Simulation summary

Crystal  Space group  System  Method  Remark  Result
amorphous In-Ga-Zn oxide (In:Ga:Zn = 2:2:1)  -  O atom (of a hydroxyl; neighbours Zn at 2.01 Å (which has 4 O), In at 2.14 Å (6 O), In at 2.54 Å (6 O); H at 0.981 Å; 0.98 Å from the defect) at interstitial H (charge -1; as a hydroxyl; nearest metals Zn at 2.5 Å, In at 2.7 Å, Zn at 2.7 Å, In at 3.0 Å and Ga at 3.1 Å)  LAK ΔSCF on r2SCAN geometries  a learned potential made the glass; metals trap two of the electrons, and in HSE06 such forms are almost never as stable as charge +1; without the cell's charged background, about 0.2 eV higher per unit of positive charge  E_B(O 1s) − ⟨E_B(O 1s, defect-free film)⟩ 1.50 eV
O interstitial in an amorphous In-Ga mixed oxide (In:Ga = 1:2 by moles of metal)  -  site hosting a peroxide anion at net defect charge 0, cation–O distances 1.95 Å (Ga) and 2.18 Å (In) for one atom, 2.14 and 2.15 Å (both In) for the other, electron chemical potential at the CBM, ½O2 reference state  DD-PBE0  a learned potential made the glass; not checked against measurements, and a related check on crystals missed; a single hole may be bound too weakly; one site in one model; includes a lasting rearrangement of the glass  energy required to form the defect in charge state -1 -0.15 eV
interstitial Zr in amorphous WN  -  geometry-optimized from the largest cavities, site average  RPBE on r2SCAN geometries  the same calculation in r2SCAN missed its lab check; a learned potential made the glass; single hops understate the barrier to diffusion  smallest single-jump activation barrier 1.46 eV; saddle-point solution energy of the lowest-barrier hop vs. bulk Zr -0.51 eV
gas-phase reaction [Zn(SH)2]2 → 2 Zn(SH)2  -  -  a collision-limit estimate on CCSD(T)//PBE0-D3(BJ)  not checked against measurements  log10 k_∞ (s⁻¹), upper bound, 200 °C 7.4; log10 k_∞ (s⁻¹), upper bound, 300 °C 9.3; log10 k_∞ (s⁻¹), upper bound, 400 °C 10.7
adlayer of CHC on the Al termination of RuAl(100)  -  cell cross-section 1.07 nm^2  rev-vdW-DF2  not checked against measurements; at best metastable in rev-vdW-DF2  mean formation energy per adsorbate at 11.2 per nm², against CH4(g) and H2(g) 3.87 eV
wurtzite GaN with Zn on 12.5% of the cation sites and Hf on 12.5% of the cation sites  -  stress-free, one quasi-random Ga36Zn6Hf6N48 cell, single domain  r2SCAN+rVV10  -  piezoelectric tensor component e33 at fixed internal coordinates -0.89 C/m²; e33 (internal-strain contribution) 2.36 C/m²; elastic stiffness coefficient C33, clamped-ion contribution 416 GPa
bare NiSi(010), in the setting Pnma, whose b is the shortest axis  -  surface Ni atom (bonded to 5 Si, and to Al of the adsorbate; 0.1 Å below the adsorbate-free surface's top heavy atom) beside intact adsorbed AlMe2Cl, coverage 0.89 per nm²  r2SCAN ΔSCF on r2SCAN+rVV10 geometries  its lab check passed, but had no case like this; the thin slab distorts; the surface is metastable, as it has a lower form; at best metastable, as a reacted form is lower  ΔE_B(Ni 2p3/2) relative to the substrate line -0.36 eV; Ni 2p3/2 XPS shift due to initial-state effects, measured from the substrate's own peak -0.41 eV; final-state contribution to the Ni 2p3/2 core-level shift relative to the substrate peak 0.05 eV
electron-impact fragmentation of SF2Cl gas into the cation SFCl⁺ and the atomic anion F⁻  -  -  PBE0-D3(BJ)//ωB97X-D3(BJ)  not checked against measurements  thermochemical threshold at 0 K 8.57 eV
SiO2 on Si(001) (model 2)  -  Si dangling bond (backed by three Si, a centre of the Pb family) near the interface, 1.2 Å into the Si from interface 2, total charge 0, reaction: Si• + H2 → Si-H + H  r2SCAN + harmonic transition-state theory  one path at one site in one model; the released atom ends up bonded, not free; only H's modes are counted; no tunnelling; the same calculation in HSE06 missed its lab check  forward H/D kinetic isotope effect at 125 °C 3.6; forward H/D kinetic isotope effect at 400 °C 2.6; reverse H/D kinetic isotope effect at 125 °C 2.4; reverse H/D kinetic isotope effect at 400 °C 1.8
amorphous InGaZnO4 (a-InGaZnO4)  -  O atom (bonded to 2 Ga and 1 Zn; 3.49 Å from the defect) at an O vacancy (charge +2; the missing O was bonded to 1 In and 2 Zn; nearest metals In at 2.2 Å, Zn at 2.4 Å, Zn at 2.5 Å, Ga at 2.7 Å and Ga at 2.8 Å)  LAK on r2SCAN geometries  such values missed their lab check; a learned potential made the glass  C_Q(¹⁷O) 5.94 MHz
cubic boron arsenide  -  iron substituting for boron, +1 charge state, excluding phonon scattering by free carriers  r2SCAN + T-matrix and Boltzmann transport  this method missed its lab check on dopants that give free carriers  concentration of defects at which the phonon thermal conductivity at 300 K falls by 10% 5.2e+17 cm^-3; concentration of defects at which the phonon thermal conductivity at 300 K falls by 50% 5.9e+18 cm^-3
dihafnium silicide  I4/mcm  Si lattice sites left vacant at random, defect-to-lattice-site ratio 6.2:100, corresponding to 19% of the silicon positions  LDA on PBEsol geometries  -  electronic density of states at the Fermi energy, N(E_F) 0.54 states/(eV atom)
CH3N* → CH3* + N* on the Si-terminated NbSi2(10-12) surface  -  -  r2SCAN+rVV10//rev-vdW-DF2  not checked against measurements; the surface itself rearranges  reaction energy for separately adsorbed reactants and products -0.39 eV
the aqueous equilibrium [Ir(OH)(H2O)5]²⁺ ⇌ [Ir(OH)2(H2O)4]⁺ + H⁺  -  -  LC-ωPBE-D3(BJ)/SMD//B3LYP-D4 with no outer waters and a literature proton hydration energy  the same calculation in ωB97M-V/SMD missed its lab check; the method's mean absolute error on like measurements is 4.1 log units  dissociation constant (pKa, 25 °C) 3.4
amorphous indium gallium zinc oxide with an atomic ratio of In:Ga:Zn = 5:1:6  -  O atom (bonded to 1 In and 3 Zn; 3.45 Å from the defect) at an O vacancy (charge 0; the missing O was bonded to 2 In, 1 Ga and 1 Zn; nearest metals Ga at 1.6 Å, In at 1.8 Å, Zn at 2.3 Å, In at 2.7 Å and In at 3.5 Å)  HSE06 on r2SCAN geometries  such values missed their lab check; a learned potential made the glass  C_Q(¹⁷O) -1.20 MHz
O-covered Mo(110) (0.50 ML, threefold sites, 2×1)  -  N atom (bonded to 3 H, and to Mo of the surface) of intact adsorbed NH3, at a coverage of 0.89/nm²  RPBE ΔSCF on r2SCAN+rVV10 geometries  not checked against measurements  N 1s binding energy shift relative to N bonded to 3 H in gas-phase NH3, with the work function of the adsorbate-free surface added -0.33 eV